Simulation summary

FeRhNi6 (space group P-6m2), neutral missing Ni atom (site 2 of 2), 24 atoms/cell by r²SCAN => average outward relaxation of the first-neighbor shell around the defect -0.022 Å, maximum host-atom displacement 0.070 Å
Ba2BiI (11-20) surface (space group R-3m), film 12.6 angstroms in thickness by HSE06 => calculated direct gap Eg,dir 1.157 eV
Sr2PdZn3Ga4 (space group C222), In substitutional on Zn (5-fold site), site fraction 1/9 by r²SCAN => electronic DOS in a window of about ±0.4 eV centered on the Fermi energy 0.393 states/eV per atom
ThRhSb (space group F-43m), (110) surface, 4.7 Å film by HSE06 => calculated direct gap Eg,dir 1.135 eV
Sr2MgBiP (space group Cmc2_1) by PET-OMat-S (machine-learned potential) => formation enthalpy -0.89 eV/atom
LaPdIn (10-10) surface (space group P-62m), film 6.6 angstroms in thickness by PET-OMat-S (machine-learned potential) => surface energy per unit area 0.90 J/m²
SrRh2Al2 (100) surface (space group P4/nmm), film 8.6 angstroms in thickness by LDA (remark: doubtful: it includes the strain energy of another functional's geometry) => surface energy per unit area 1.60 J/m²
Au5Ag2 (space group C2/c), (100) surface, 12.8 Å film by r²SCAN => surface energy per unit area 1.09 J/m²
Pd3Sb2S2 (space group I2_13), neutral B at an interstitial site, 28 atoms/cell by vdW-DF (remark: doubtful: the cells may differ in a second way, such as a distortion that only some of them made, so their differences needn't come from the stated change) => electronic DOS in a window of about ±0.4 eV centered on the Fermi energy 0.351 states/eV per atom
TiRhCuSn (space group F-43m), Hf substituting for Ti, 1 in 8 by LDA (remark: doubtful: it includes the strain energy of another functional's geometry) => substitution energy E_sub -0.18 eV
BaMgS2O8 (space group R-3), Nb substituting for S, 1 in 8 by r²SCAN+D3(BJ) => net spin magnetization integrated over the cell 1 μB, largest local spin magnetic moment μ_spin 0.229 μB
Ti5Ge3 (space group P-31m), In substitutional on Ge, site fraction 1/18 by HSE06 => substitution energy E_sub 2.10 eV